Simulation summary

compound & symmetry & system & theory & result \\
\hline
HfPd9Zn2 & P4/mmm & Mg substituting for Zn, 1 in 4 & BEEF-vdW & substitution energy -0.64 eV \\
CaGa$_2$SiN$_4$ (100) & I-42m, #121 & 7.4 Å thick film & r2SCAN & surface energy 2.44 J/m² \\